Calculated properties

With r2SCAN+rVV10, we obtain for the etch step (*O)SiF3 + HF(g) + H2O(g) → *OH + H2O(g) + SiF4(g) (HF breaking the last Si-O back bond, with H2O as the proton's relay; once the site has reacted with 2 HF) on SiO2(101) (α-cristobalite, 4.9 F/nm²) (cell area 1.63 nm²) (remark: the saddle covers only a later part of the step; so low a frequency is only rough) a transition-state imaginary frequency ν‡ (lower limit) of 33 cm-1.
Calculations on the reaction SiH2Br2(g) → SiH2Br* + Br* (dissociative adsorption) at two bonded surface atoms (bare Si and bare Si) on otherwise hydrogen-covered (110) surface of silicon (cell area 1.25 nm²) with r2SCAN+rVV10 (remark: so low a frequency is only rough) yield a transition-state ν_imag (lower bound) of 43 cm-1.